First-principles data

| Crystal | Space group | System | Theory | Result |
|---|---|---|---|---|
| Fe2Ge | I4/mmm | (100) surface, 7.6 Å film | DFT (r2SCAN) | average distance from each atom to its closest neighbor 2.444 Å; geometric slab thickness excluding atomic radii 6.340 Å; shortest nearest-neighbor distance 2.400 Å |
| Mg₂Ga intermetallic | P6₃/mmc | calcium substitutional on magnesium (Ca_Mg), 1 of 36 replaced | DFT-PBEsol | substitutional energy -0.94 eV |